{"compound": "amorphous SiO2 surface with an OH density of 4.1 nm⁻²", "system": "HfCl4 adsorbed on a full inhibitor layer of (3-aminopropyl)triethoxysilane (bound by APTES + H* → SiC7H18NO2* + C2H6O; 1.4 per nm²), A = 1.45 nm² per cell", "method": "transition-state theory on HSE06-D3(BJ)//r²SCAN+rVV10", "remark": "not checked against measurements; one patch of a glass that a learned potential made; the slab has a lower form; with estimated vibrations", "Arrhenius E_des for intact molecular desorption at 250 °C [eV]": 0.88, "log10 of the first-order rate constant for molecular desorption in s⁻¹ at 150 °C": 7.5, "log10 of the first-order rate constant for molecular desorption in s⁻¹ at 250 °C": 9.5, "log10 of the first-order rate constant for molecular desorption in s⁻¹ at 350 °C": 10.8}
{"compound": "amorphous Al2O3 slab with a coverage of 7.2 OH nm⁻², holding the Ru(dmbd)(CO)2 fragment left when Ru(dmbd)(CO)3 loses CO", "system": "H2 adsorbed, A = 1.11 nm² per cell", "method": "transition-state theory on r²SCAN+rVV10", "remark": "not checked against measurements; one patch of a glass that a learned potential made; the slab has a lower form", "Arrhenius E_des for intact molecular desorption at 250 °C [eV]": 0.01, "log10(A_des / s⁻¹) for molecular desorption at 250 °C": 12.5, "log10 of the first-order rate constant for molecular desorption in s⁻¹ at 150 °C": 12.4, "log10 of the first-order rate constant for molecular desorption in s⁻¹ at 250 °C": 12.4, "log10 of the first-order rate constant for molecular desorption in s⁻¹ at 350 °C": 12.4, "log10 of the first-order rate constant for molecular desorption in s⁻¹ at 450 °C": 12.4}
{"compound": "pristine W(110)", "system": "HfCl4 adsorbed on a full inhibitor layer of 2,2,6,6-tetramethyl-3,5-heptanedione (enol) (bound by Hthd → C11H19O2* + ½ H2; 1.3 per nm²), less one molecule per cell,, A = 1.48 nm² per cell", "method": "transition-state theory on rev-vdW-DF2//r²SCAN+rVV10", "remark": "not checked against measurements; with estimated vibrations", "Arrhenius E_des for intact molecular desorption at 250 °C [eV]": 2.85, "log10 of the first-order rate constant for molecular desorption in s⁻¹ at 150 °C": -15.7, "log10 of the first-order rate constant for molecular desorption in s⁻¹ at 250 °C": -9.2, "log10 of the first-order rate constant for molecular desorption in s⁻¹ at 350 °C": -4.8}
{"compound": "bare Cu(111)", "system": "MoCl5 adsorbed on a full inhibitor layer of acetylacetone (enol) (bound by Hacac → C5H7O2* + ½ H2; 2.7 per nm²), 1.48 nm² cell", "method": "transition-state theory on r²SCAN+rVV10", "remark": "not checked against measurements; the inhibitors move aside, over an unknown barrier; with estimated vibrations", "Arrhenius E_des for intact molecular desorption at 400 °C [eV]": 4.20, "log10(A_des / s⁻¹) for molecular desorption at 400 °C": 17.7, "log10 of the first-order rate constant for molecular desorption in s⁻¹ at 250 °C": -22.8, "log10 of the first-order rate constant for molecular desorption in s⁻¹ at 400 °C": -13.8, "log10 of the first-order rate constant for molecular desorption in s⁻¹ at 550 °C": -8.0}
{"compound": "pristine Ru(0001)", "system": "H2 adsorbed on a full inhibitor layer of butanal (bound by butanal → C4H7O* + ½ H2; 3.8 per nm²), A = 1.57 nm² per cell", "method": "transition-state theory on r²SCAN+rVV10", "remark": "this method missed its lab check on layers' densities and losses; includes a rearrangement of the surface; the adsorbed molecule has a nearly broken bond", "Arrhenius E_des for intact molecular desorption at 250 °C [eV]": 0.30, "log10(A_des / s⁻¹) for molecular desorption at 250 °C": 15.4, "log10 of the first-order rate constant for molecular desorption in s⁻¹ at 150 °C": 11.8, "log10 of the first-order rate constant for molecular desorption in s⁻¹ at 250 °C": 12.5, "log10 of the first-order rate constant for molecular desorption in s⁻¹ at 350 °C": 12.9}
{"compound": "TiN(100) (clean surface)", "system": "MoO2Cl2 adsorbed on a full inhibitor layer of trichloro(propyl)silane (bound by Si(nPr)Cl3 → SiC3H7Cl2* + Cl*; 1.7 per nm²), less one molecule per cell,, A = 1.78 nm² per cell", "method": "transition-state theory on rev-vdW-DF2//r²SCAN+rVV10", "remark": "not checked against measurements; its electronic state is in doubt; with estimated vibrations", "Arrhenius E_des for intact molecular desorption at 400 °C [eV]": 3.59, "log10 of the first-order rate constant for molecular desorption in s⁻¹ at 250 °C": -15.5, "log10 of the first-order rate constant for molecular desorption in s⁻¹ at 400 °C": -7.8, "log10 of the first-order rate constant for molecular desorption in s⁻¹ at 550 °C": -2.9}
{"compound": "non-crystalline Si3N4 with 4.3 surface NH2 and 4.3 surface NH per square nanometer", "system": "tetrakis(dimethylamido)titanium adsorbed on a full inhibitor layer of acetic acid (bound by AcOH + NH2* → C2H3O2* + NH3; 4.3 per nm²), A = 1.16 nm² per cell", "method": "transition-state theory on optB88-vdW//r²SCAN+rVV10", "remark": "not checked against measurements; one patch of a glass that a learned potential made; the slab has a lower form; with estimated vibrations", "Arrhenius E_des for intact molecular desorption at 250 °C [eV]": 1.00, "log10 of the first-order rate constant for molecular desorption in s⁻¹ at 150 °C": 6.9, "log10 of the first-order rate constant for molecular desorption in s⁻¹ at 250 °C": 9.2, "log10 of the first-order rate constant for molecular desorption in s⁻¹ at 350 °C": 10.7}
{"compound": "Cu2O(100) with a bridging OH density of 5.6 nm⁻², as a model of the native oxide on Cu", "system": "tricarbonyl(trimethylenemethane)ruthenium adsorbed on a full inhibitor layer of butylphosphonic acid (bound by BuPO3H2 + OH* → PC4H10O3* + H2O; 5.6 per nm²), less one molecule per cell,, A = 1.43 nm² per cell", "method": "transition-state theory on optB88-vdW//r²SCAN+rVV10", "remark": "not checked against measurements; the reference layer relaxed to a lower form; with estimated vibrations", "Arrhenius E_des for intact molecular desorption at 250 °C [eV]": 0.71, "log10 of the first-order rate constant for molecular desorption in s⁻¹ at 150 °C": 9.0, "log10 of the first-order rate constant for molecular desorption in s⁻¹ at 250 °C": 10.7, "log10 of the first-order rate constant for molecular desorption in s⁻¹ at 350 °C": 11.8}
{"compound": "amorphous HfO2 surface with an OH density of 6.7 nm⁻²", "system": "MoO2Cl2 adsorbed, A = 1.19 nm² per cell", "method": "transition-state theory on HSE06-D3(BJ)//r²SCAN+rVV10", "remark": "not checked against measurements; one patch of a glass that a learned potential made", "Arrhenius E_des for intact molecular desorption at 250 °C [eV]": 1.77, "log10 of the first-order rate constant for molecular desorption in s⁻¹ at 150 °C": -2.8, "log10 of the first-order rate constant for molecular desorption in s⁻¹ at 250 °C": 1.3, "log10 of the first-order rate constant for molecular desorption in s⁻¹ at 350 °C": 4.0, "log10 of the first-order rate constant for molecular desorption in s⁻¹ at 450 °C": 5.9}
{"compound": "amorphous TiO2 surface with an OH density of 4.1 nm⁻²", "system": "tetrakis(dimethylamido)titanium adsorbed, A = 1.46 nm² per cell", "method": "transition-state theory on HSE06-D3(BJ)//r²SCAN+rVV10", "remark": "not checked against measurements; one patch of a glass that a learned potential made", "Arrhenius E_des for intact molecular desorption at 250 °C [eV]": 1.73, "log10 of the first-order rate constant for molecular desorption in s⁻¹ at 150 °C": 3.7, "log10 of the first-order rate constant for molecular desorption in s⁻¹ at 250 °C": 7.7, "log10 of the first-order rate constant for molecular desorption in s⁻¹ at 350 °C": 10.3, "log10 of the first-order rate constant for molecular desorption in s⁻¹ at 450 °C": 12.2}